Q: What does DFT-HSE06 give for Ag7Si2 [P-3m1]?
A: The near-Fermi-level density of states (DOS, window half-width ≈ 0.2 eV) is 0.217 states/eV per atom.